First-principles data

[LAK on r²SCAN geometries] Zn2SnO4 (P4122) with 6.25% of the Zn sites occupied by Si (1.5×10²¹ cm⁻³), periodic array of neutral dopants, site beside 4 O, at the undoped r2SCAN lattice, site symmetry 2, no spin-orbit coupling (remark: not checked against measurements; another form is close in energy, and other methods may prefer it): energy shift upon doping of the lowest component of the split valence band maximum = -0.527 eV, weight of the lowest split VBM level in the spectral function = 11 %, ΔE on doping of the 2nd-lowest split VBM level = 0.025 eV, spectral weight carried by the second-lowest component of the split valence band maximum = 66 %
[TASK on r²SCAN geometries] thallium-doped β-Ga2O3 (C2/m) at a doping level of 6.3×10²⁰ cm⁻³ (1.67% of the gallium sites), periodic array of neutral dopants, site beside 6 O, at the undoped r2SCAN lattice, site symmetry m, no spin-orbit coupling (remark: not checked against measurements; another form is close in energy, and other methods may prefer it): energy shift upon doping of the lowest component of the split valence band maximum = -0.130 eV, weight of the lowest split VBM level in the spectral function = 8 %, ΔE on doping of the 2nd-lowest split VBM level = -0.058 eV, spectral weight carried by the second-lowest component of the split valence band maximum = 7 %, doping-induced shift of the third-lowest level into which the valence band edge splits = 0.015 eV, share of spectral weight in the third-lowest sublevel of the split VBM = 81 %
[r2SCAN] Zn2SnO4 (P4122) with Si at 6.25% of the Sn positions and a dopant density of 7.7×10^20 cm^-3, periodic array of neutral dopants, at the undoped r2SCAN lattice, no spin-orbit coupling (remark: not checked against measurements): energy shift upon doping of the lowest component of the split valence band maximum = -0.004 eV, weight of the lowest split VBM level in the spectral function = 77 %, ΔE on doping of the 2nd-lowest split VBM level = 0.090 eV, spectral weight carried by the second-lowest component of the split valence band maximum = 20 %
[LAK on r²SCAN geometries] ZnO:Mo (P6_3mc, N_Mo = 5.9×10²⁰ cm⁻³, substitutional on 1.39% of the Zn sublattice), periodic array of neutral dopants, at the undoped r2SCAN lattice, site symmetry 3m, no spin-orbit coupling (remark: not checked against measurements): doping-induced valence-band-edge shift ΔEv for the lowest split component (majority spin) = -0.298 eV, spectral weight carried by the lowest level split from the top of the valence band, for majority spin = 16 %, change in energy with doping of the next-to-lowest level split from the top of the valence band, for majority spin = 0.050 eV, spectral weight of the next-to-lowest majority-spin level formed by the splitting of the top of the valence band = 74 %